Calculated properties

CCSD(T)//ωB97X-D3(BJ) gives the gas-phase dissociative electron attachment e⁻ + SiClBrI2 → SiClBrI⁻ + I (remark: not checked against measurements) a 0 K thermochemical threshold energy of -0.22 eV.
RPBE-D3//r2SCAN+rVV10 gives HF adsorbate on a bare α-Al₂O₃(0001) slab (coverage 0.73 per nm², reacted: split into F (on Al) and H (on O), 1 F-H bond opened) (remark: not checked against measurements) a reactive adsorption energy from the gas (negative if exothermic) of -2.26 eV.
PBE0-D3(BJ) predicts that gaseous NbPhF4 has an electric dipole moment of 3.00 D, a highest occupied molecular orbital (HOMO) energy of -7.91 eV, a calculated E_gap (HOMO-LUMO) of 4.97 eV, a zero point energy of 262.4 kJ/mol, a S°(298 K) of 435 J/(mol K) and a harmonic wavenumber of the most intense infrared absorption of 724 cm⁻¹.
r2SCAN predicts that hafnium solute at the Σ3[11̄0](112) symmetrical tilt grain boundary in body-centered cubic molybdenum (solute at the Mo site with the most free volume, 1 atom per 0.73 nm²) (remark: this method missed its lab check) has a segregation energy ΔE_seg from a bulk Mo substitutional site (negative if bound) of -0.04 eV.
HISS predicts that a regular O atom near the interface of amorphous SiO2 on β-Ga2O3(-201) (1.3 Å into the amorphous SiO2 from interface 2, total charge +1, reaction: among the atoms of O-H, a step that breaks Ga-O, Ga-O and O-H and forms O-H) (remark: one path at one site in one model; a more direct path may be much lower; not checked against measurements) has an ETS − EIS of 0.79 eV.
r2SCAN+rVV10 predicts that the reaction O-H* + HfCl4 → O-HfCl3* + HCl at a full inhibitor layer of (dimethylamino)trimethylsilane (bound by SiMe3(NMe2) + H* → SiC3H9* + C2H7N; 3.9 per nm²), less one molecule per cell, on non-crystalline Ta₂O₅ with 4.7 surface OH groups per square nanometer (lateral cell area: 1.27 nm²) (remark: one patch of a glass that a learned potential made; the slab has a lower form) has a transition-state H–Cl distance (reacting atoms) of 1.33 Å, a transition-state Hf–O distance (reacting atoms) of 1.96 Å, a transition-state O–H distance (reacting atoms) of 1.75 Å and a transition-state Hf–Cl distance (reacting atoms) of 2.75 Å.
r2SCAN+rVV10 gives an antiparallel bilayer of ZrS2 on H-MoTe2 sliding from AbA BaC to AbA CbA stacking (sites lettered from the bottom, anions in capitals, strained to a common lattice) (remark: not checked against measurements; rough, as the gap is nearly or fully closed) a peak interlayer shear stress (out of AbA CbA stacking) of 436 MPa.
ωB97M-V/SMD//B3LYP-D4 predicts that the cleavage of the Ge-H bond in GeH(GeH₃)₂-H (Ge cluster model) by aqueous OH⁻ (1 further explicit water, etchant at 1 mol/L, direct path with no adduct) (remark: this method missed its lab check; no saddle was found, so a constrained structure stands in for it; with so few waters the separated reactants lie too high, so the etchant seems too reactive) has a free energy of activation for step 1 (Ge-H bond rupture with Ge-O bond formation) relative to the separate reactants at 25 °C of 98.2 kJ/mol.
transition-state theory on HSE06-D3(BJ)//r2SCAN+rVV10 predicts that the reaction BuSH → SBu* + H* (by S-H scission; BuSH = butanethiol) on non-crystalline InGaZnO₄ with 6.9 surface OH groups per square nanometer (surface cell area 1.16 nm², p = 10 Pa) (remark: r2SCAN+rVV10 missed its lab check on sticking probabilities; a lower path may exist; one patch of a glass that a learned potential made; the slab has a lower form; with estimated vibrations) has a log10 of the first-order rate constant for reaction of the adsorbed species, in s⁻¹, at 250 °C of 7.9.
B2GP-PLYP-D3(BJ)//ωB97X-D3(BJ) predicts that the gas-phase dissociative electron attachment e⁻ + Pd(acac)2 → Pd(acac)⁻ + acac (acac: acetylacetonato) (remark: not checked against measurements) has a 0 K thermochemical threshold energy of 2.67 eV.
RPBE//rev-vdW-DF2 predicts that an adlayer of N(CH3)2 on Co/Si-terminated CoSi(100) (1.17 nm² cell) (remark: not checked against measurements; the surface itself rearranges; a forced packing, past saturation) has a ΔEf per adsorbate at θ = 6.8 nm⁻² (ref. CH₄(g), NH₃(g), H₂(g)) of 3.78 eV.
LAK on r2SCAN geometries gives an O atom (neighbours Zn at 1.89 Å (which has 4 O), Zn at 2.03 Å (4 O), Zn at 2.10 Å (5 O), Zn at 2.10 Å (4 O); 2.77 Å from the defect) at interstitial H (charge 0; as H on metal; nearest metals Zn at 1.7 Å, Zn at 1.7 Å, Zn at 2.5 Å, Zn at 2.9 Å and Zn at 3.0 Å) in amorphous In-Zn oxide (In:Zn = 1:5) (remark: a learned potential made the glass; the structure isn't a minimum in HSE06; this form is never the stable one in HSE06) a ¹⁷O Fermi contact term of -33.0 MHz, a smallest-magnitude principal value of the ¹⁷O hyperfine tensor of -7.6 MHz, an intermediate-magnitude principal component of the oxygen-17 hyperfine interaction of -8.2 MHz and a principal ¹⁷O HFCC (largest in magnitude) of -83.1 MHz.
LDA gives t-HfO₂:La (P42/nmc) with 12.5% La on the cation sublattice and 3.12% charge-compensating V_O on the O sublattice (cell and ions relaxed to zero stress, single Hf₂₈La₄O₆₂ SQS cell) (remark: the same calculation in r2SCAN+rVV10 missed its lab check; the tetragonal cell is distorted, and is tetragonal only on average; linear only in small fields; nearer to cubic than to tetragonal) a one third of the trace of the static dielectric tensor at fixed strain of 35.3, a smallest principal component of the clamped static dielectric tensor of 25.6, an intermediate principal value of the clamped static dielectric tensor of 29.1 and a maximum principal static dielectric constant, strain-clamped of 51.1.
r2SCAN+rVV10 predicts that a coherent, periodic (111) multilayer of perovskite-phase SrTiO₃ and LaScO₃ (stacking: 2/2 cation planes, applied stress: none, space group: P1) (remark: not checked against measurements) has a calculated band gap of 3.31 eV.
B3LYP-D4/C-PCM gives the intermediate in the aqueous cleavage of the Si-N bond of Si(OPO(OH)2)(OH)2-NHSiH3 (a cluster model of nitride in phosphoric acid) by OH⁻ (3 further explicit waters, etchant at 1 mol/L, associative path; at this point: adduct) a silicon–nitrogen separation along the bond to the leaving group of 2.019 Å.
ωB97M-V/SMD//B3LYP-D4 gives the cleavage of the Si–H bond in the Si(SiH₃)(SnH₃)(OH)–H cluster model of SiGeSn by HF₂⁻ in aqueous solution (3 additional explicit water molecules, 1 M etchant, direct pathway without adduct formation) (remark: this method missed its lab check) an electronic energy change on forming the reactant complex from the isolated reactants of -39.6 kJ/mol, an electronic energy of the transition state relative to the separated reactants (Si-F forms, Si-H breaks and 3 H transfers) of 71.3 kJ/mol and a ΔE_elec of the product complex vs. separated reactants of -97.8 kJ/mol.
scalar-relativistic r2SCAN gives a pair of neutral Ru and La atoms in vacuum (lowest-lying state found, taken as positive with the positive pole at La) a net electric dipole at a pair distance of 1.4 Å of 4.46 D, a net electric dipole at a pair distance of 1.5 Å of 4.52 D, a net electric dipole at a pair distance of 1.6 Å of 4.38 D, a net electric dipole at a pair distance of 1.8 Å of 3.91 D and a net electric dipole at a pair distance of 2 Å of 3.56 D.
r2SCAN+rVV10 predicts that polar orthorhombic ZrO₂ (space group Pca2_1) with compensating V_O on 3.12% of O sites and Al on 12.5% of cation sites, the dopants filling adjacent cation planes normal to the b axis in turn (supercell of Zr₂₈Al₄O₆₂, σij = 0 for all components) (remark: the polar phase is strongly distorted) has a Z*(Al), mean of 3.28 e, a Z*(Zr), mean of 5.27 e and a Z*(O), mean of -2.59 e.
transition-state theory on optB88-vdW//r2SCAN+rVV10 predicts that the reaction Ru(EtCp)2 → C14H17Ru* + H* (by C-H scission; Ru(EtCp)2 = bis(ethylcyclopentadienyl)ruthenium) at a full inhibitor layer of butanoic acid (bound by nPrCOOH → C4H7O2* + ½ H2; 6.3 per nm²) on bare Ru(0001) (1.57 nm² cell, gas at 10 Pa) (remark: not checked against measurements; a structure isn't fully relaxed; from a constrained structure, not a true saddle; the final products' energy is unknown; the inhibitors move aside, over an unknown barrier; with estimated vibrations) has a lg(r_net / s⁻¹) per site, competing pathways excluded, T = 150 °C of -44.9, a lg(r_net / s⁻¹) per site, competing pathways excluded, T = 250 °C of -36.6 and a lg(r_net / s⁻¹) per site, competing pathways excluded, T = 350 °C of -30.9.
a mean-field microkinetic model on r2SCAN+rVV10//rev-vdW-DF2 (worse than guessing on published processes) gives thermal ALD of Rh on Rh(111) from Rh(acac)(cod), then O2, then CH3OH (doses: 10 Pa for 2 s then 100 Pa for 10 s then 100 Pa for 10 s, with 5 s purges, acac: acetylacetonate, cod: 1,5-cyclooctadiene) (remark: this model missed its lab check; the model has no sink for the precursor's carbon, so any that stays limits growth; no sign that the precursor is stable; the slab's lower magnetic state isn't used) a maximum deposition temperature within the ALD window, scanned from 50 to 400 °C of 400 °C.
CCSD(T)//ωB97X-D3(BJ) gives gaseous SiH2Ph (name: dihydrido(phenyl)silicon) (remark: not checked against measurements) a vertical ionization energy of 7.50 eV, an adiabatic ionisation potential (AIP) of 6.80 eV, a vertical electron affinity (VEA) of 1.04 eV, an electron affinity (adiabatic) of 1.51 eV and an anion vertical detachment energy of 1.95 eV.
rev-vdW-DF2 gives Rh(CH₂CHCH₂)₂(CH₂CHCH)* on Al/Rh-terminated RhAl(110) (remark: this method missed its lab check) a formation energy referenced to solid Rh and gas-phase CH₄ and H₂ of 8.47 eV.
ωB97M-V/C-PCM//B3LYP-D4 gives the aqueous reaction NH2OH + Si(OH)3(N(SiH3)2) → Si(OH)3(ONH2) + SiH3(NHSiH3) (undissociated molecules at 1 mol/L in pure water, no explicit solvent) (remark: checked against only a few measurements) a free energy of reaction ΔGr (T = 25 °C) of -25.2 kJ/mol.
r2SCAN with a full core hole predicts that an O atom (neighbours In at 2.03 Å (which has 4 O), In at 2.15 Å (5 O), In at 2.36 Å (6 O); 1.37 Å from the defect) at an O vacancy (charge +2; the missing O was bonded to 3 In; nearest metals In at 2.1 Å, In at 2.3 Å, In at 2.5 Å, In at 2.9 Å and In at 3.4 Å) in amorphous 10:1:1 indium-gallium-zinc oxide (remark: such values missed their lab check; a learned potential made the glass) has a chemical shift of the O K absorption edge onset vs. the same atom with the defect absent of -0.86 eV and an O K-edge NEXAFS centroid shift referenced to the same atom without the defect of -0.61 eV.